- ordered In0.25Ga0.75Te0.25Se0.75 (P3m1, trigonal): MACE-MPA-0+D3(BJ) (machine-learned potential) formation energy per atom -0.5 eV per atom
- InScO3 (R3c, rhombohedral): SevenNet-0 (machine-learned potential) incompressibility 158 GPa